Simulation summary

trigonal LaSc5N6 (lanthanum scandium nitride) (P-3m1) | GGA-PBEsol | lowest optical phonon frequency at Γ (imaginary shown as negative): 53.03 cm⁻¹
Ba6Se3TeS2 (C2/m), -3% biaxial strain in the (001) plane | r²SCAN | lowest optical phonon frequency at Γ (imaginary shown as negative): 49.42 cm⁻¹ | mean clamped-ion dielectric constant: 4.873 | mean long-wavelength refractive index: 2.207
rhombohedral Zn2ScGa3O8 (zinc scandium gallium oxide) (R-3m) | r²SCAN | lowest optical phonon frequency at Γ (imaginary shown as negative): 122.2 cm⁻¹ | mean clamped-ion dielectric constant: 3.962 | mean long-wavelength refractive index: 1.990 | birefringence (n_e − n_o): 0.035
Zn5S2Se2Te (R3m), +1.5% biaxial strain in the (10-10) plane | r²SCAN | lowest optical phonon frequency at Γ (imaginary shown as negative): 36.34 cm⁻¹
rhombohedral AuCs3C4N4 (R3c) | HSE | lowest optical phonon frequency at Γ (imaginary shown as negative): 22.34 cm⁻¹
SnGeSiO6 (P312), -3% biaxial strain in the (0001) plane | rigid-ion Morse (force field) | lowest optical phonon frequency at Γ (imaginary shown as negative): 216.2 cm⁻¹
trigonal TeAsBr (P3m1), at the lattice parameters of TeAsCl | LDA | lowest optical phonon frequency at Γ (imaginary shown as negative): 95.30 cm⁻¹
trigonal arsenic triselenide (P-3m1) | LDA | lowest optical phonon frequency at Γ (imaginary shown as negative): 70.93 cm⁻¹
hexagonal Na2K4PAs (P-6m2) | GGA-PBEsol | lowest optical phonon frequency at Γ (imaginary shown as negative): 61.15 cm⁻¹
D022 VNi3 (I4/mmm), +0.75% biaxial strain in the (001) plane | HSE | lowest optical phonon frequency at Γ (imaginary shown as negative): 194.9 cm⁻¹
rhombohedral Zn3CaSe3Te (R3m) | r²SCAN | lowest optical phonon frequency at Γ (imaginary shown as negative): 15.67 cm⁻¹
TaNb5S6 (P-31m), +3% biaxial strain in the (0001) plane, other dimensions held | GGA-PBEsol | lowest optical phonon frequency at Γ (imaginary shown as negative): 87.64 cm⁻¹
monoclinic AgZnAlS3 (silver zinc aluminum sulfide) (Cm), at the lattice parameters of AgZnGaS3 | PET-OMAD-S (machine-learned potential) | lowest optical phonon frequency at Γ (imaginary shown as negative): 52.27 cm⁻¹
KGaH4 (F-43m) | r²SCAN | lowest optical phonon frequency at Γ (imaginary shown as negative): -190.0 cm⁻¹ | mean clamped-ion dielectric constant: 2.599 | mean long-wavelength refractive index: 1.612 | birefringence (n_e − n_o): 0.000
WHf3S8 (P-6m2) | rVV10 | lowest optical phonon frequency at Γ (imaginary shown as negative): 12.24 cm⁻¹
trigonal Pt2TiS2Se4 (P3m1), at 2 GPa | GFN1-xTB (tight binding) (remark: doubtful: it relaxed to a cell whose proportions differ from the given one's by over 8%) | lowest optical phonon frequency at Γ (imaginary shown as negative): -45.78 cm⁻¹